Calculated properties

We ran r2SCAN molecular dynamics on one impact of a neutral 25 eV He atom on W(100) without adsorbates (target at 0 K, bombarded at normal incidence, line of incidence 1.65 and 1.80 Å from two W atoms in the top surface plane, depth zero at the highest host atom, negative on the vacuum side) (remark: one trajectory, not a mean) and found that its lattice kinetic energy of the slab at time 0.4 fs is 0.00 eV, its lattice kinetic energy of the slab at time 2.3 fs is 0.00 eV, its lattice kinetic energy of the slab at time 4.1 fs is 0.00 eV, its lattice kinetic energy of the slab at time 6.1 fs is 0.00 eV, its lattice kinetic energy of the slab at time 8 fs is 0.00 eV and its lattice kinetic energy of the slab at time 10.1 fs is 0.02 eV. We ran r2SCAN molecular dynamics on one impact of a neutral 35 eV Ar atom on surface-fluorinated monoclinic HfO2(-111) (F areal density 18.3 nm⁻²) (incident along the normal, aimed at a point 0.1 Å from the middle of the widest gap between the top atoms, on a line that passes 1.73 Å from F 1.0 Å above the top and 1.85 Å from F 0.3 Å above the top, slab at 0 K, depths below the host's highest atom, negative above it) (remark: one trajectory, not a mean) and found that its lattice kinetic energy of the slab at time 1 fs is 0.00 eV, its lattice kinetic energy of the slab at time 6 fs is 0.00 eV, its lattice kinetic energy of the slab at time 11 fs is 0.01 eV, its lattice kinetic energy of the slab at time 16.1 fs is 0.15 eV, its lattice kinetic energy of the slab at time 21.5 fs is 1.13 eV and its lattice kinetic energy of the slab at time 26.7 fs is 5.18 eV. We ran r2SCAN molecular dynamics on one impact of a neutral 14.3 eV Xe atom on bare Pt(111) (incident at 45° from the normal, on a line that passes 0.70 Å from Pt at the top and 1.57 Å from Pt at the top, slab at 0 K, depths below the host's highest atom, negative above it) (remark: one trajectory, not a mean) and found that its lattice kinetic energy of the slab at time 296.1 fs is 2.20 eV. When one impact of a neutral 25 eV He atom on one-layer-thick 2D MoS2 (target at 0 K, bombarded at normal incidence, line of incidence 1.44 and 1.89 Å from two S atoms in the top surface plane, depth zero at the highest host atom, negative on the vacuum side) is calculated with r2SCAN molecular dynamics (remark: one trajectory, not a mean), the lattice kinetic energy of the slab at time 0.4 fs is 0.00 eV, the lattice kinetic energy of the slab at time 2.3 fs is 0.00 eV, the lattice kinetic energy of the slab at time 4.1 fs is 0.00 eV, the lattice kinetic energy of the slab at time 6.1 fs is 0.03 eV, the lattice kinetic energy of the slab at time 7.3 fs is 0.08 eV and the lattice kinetic energy of the slab at time 8.2 fs is 0.12 eV. When one impact of a neutral 35 eV Ar atom on Cl-passivated 2×1 Si(100) surface with each dimer atom capped by a single Cl (incident along the normal, on a line that passes 1.91 Å from Si 1.2 Å below the top and 0.14 Å from Si 2.5 Å below the top, slab at 0 K, depths below the host's highest atom, negative above it) is calculated with r2SCAN molecular dynamics (remark: one trajectory, not a mean), the lattice kinetic energy of the slab at time 1 fs is 0.00 eV, the lattice kinetic energy of the slab at time 6 fs is 0.00 eV, the lattice kinetic energy of the slab at time 11 fs is 0.00 eV, the lattice kinetic energy of the slab at time 16.1 fs is 0.02 eV, the lattice kinetic energy of the slab at time 21.2 fs is 0.08 eV and the lattice kinetic energy of the slab at time 26.3 fs is 0.19 eV. When one impact of a neutral 25 eV Ar atom on slab of Si0.5Ge0.5(100)-(2×1) with one Cl at each end of every surface dimer (incident along the normal, aimed at a point 0.1 Å from the highest atom, which is Cl, on a line that passes 0.10 Å from Cl 2.0 Å above the top and 0.75 Å from Ge at the top, slab at 0 K, depths below the host's highest atom, negative above it) is calculated with r2SCAN molecular dynamics (remark: one trajectory, not a mean), the lattice kinetic energy of the slab at time 1.2 fs is 0.00 eV, the lattice kinetic energy of the slab at time 7.1 fs is 0.00 eV, the lattice kinetic energy of the slab at time 13 fs is 0.01 eV, the lattice kinetic energy of the slab at time 19.3 fs is 0.58 eV, the lattice kinetic energy of the slab at time 25.9 fs is 7.03 eV and the lattice kinetic energy of the slab at time 38.2 fs is 16.43 eV. When one impact of a neutral 14 eV Ar atom on graphite(0001) surface (incident angle 45° (0° = normal), undeflected path 1.90 Å from one C and 0.92 Å from a second, both in the top layer, sample at 0 K, depths referenced to the topmost host atom, negative outward) is calculated with r2SCAN molecular dynamics (remark: one trajectory, not a mean), the lattice kinetic energy of the slab at time 58.6 fs is 3.23 eV, the lattice kinetic energy of the slab at time 70.8 fs is 3.80 eV, the lattice kinetic energy of the slab at time 82.8 fs is 3.36 eV, the lattice kinetic energy of the slab at time 94.8 fs is 3.80 eV, the lattice kinetic energy of the slab at time 106.8 fs is 3.15 eV and the lattice kinetic energy of the slab at time 147.7 fs is 3.32 eV. When one impact of a neutral 5 eV H atom on Cu(111) without adsorbates (normal incidence, aimed 0.1 Å from the topmost Cu atom, impact parameters 0.10 Å to top-layer Cu and 1.36 Å to Cu lying 2.1 Å below the top, slab temperature 0 K, depth measured from the topmost host atom (negative above it)) is calculated with r2SCAN molecular dynamics (remark: the total energy wasn't well conserved; one trajectory, not a mean; leaves out the loss to the electrons, which may be larger), the lattice kinetic energy of the slab at time 0.3 fs is 0.00 eV, the lattice kinetic energy of the slab at time 2.2 fs is 0.00 eV, the lattice kinetic energy of the slab at time 4 fs is 0.00 eV, the lattice kinetic energy of the slab at time 6.2 fs is 0.05 eV, the lattice kinetic energy of the slab at time 6.5 fs is 0.11 eV and the lattice kinetic energy of the slab at time 8.5 fs is 0.35 eV.